First-principles data

- GeTeS4 (P2/m, #10), using the SnTeS4 cell parameters: r2SCAN+D3(BJ) incompressibility 22 GPa
- Nb5Mn4Ru (P4/mmm): SevenNet-0 (machine-learned potential) incompressibility 224 GPa
- Na3ReH6 (Fm-3m): PET-OMat-S (machine-learned potential) incompressibility 40 GPa
- Ga2CuRh4Mn (P4/mmm, #123): PET-OMat-S (machine-learned potential) incompressibility 188 GPa
- InSc4MgC2 (P-6m2, #187): PET-OMat-S (machine-learned potential) incompressibility 64 GPa
- BiZnK (P4/nmm, #129): PET-OMAD-S+D3(BJ) (machine-learned potential) incompressibility 29 GPa
- NbLa2LiO6 (R3, #146): MACE-MPA-0 (machine-learned potential) incompressibility 58 GPa
- In2Al2P3Sb (Cm), on the lattice of Ga2Al2P3Sb: HSE incompressibility 104 GPa